Computed values

At the PBE0 level, tetragonal InSc2N3 (space group I4/mmm) (+0.75% biaxial strain parallel to (001)) shows a computed lowest direct band-gap energy E_dir of 2.348 eV.